{"compound": "CaMgSn₂O₆", "space_group": "Imm2, #44", "method": "GGA-PBEsol", "remark": "doubtful: the cell and its end members may not have kept one structure", "mixing energy relative to CaSnO₃ and MgSnO₃ in the Imma structure [meV per atom]": 11.47}